First-principles data

Within r2SCAN meta-GGA, S2 Sc3 Si1 [Immm, orthorhombic] is found to have a ρ(300 K) of 17.0 micro-ohm cm.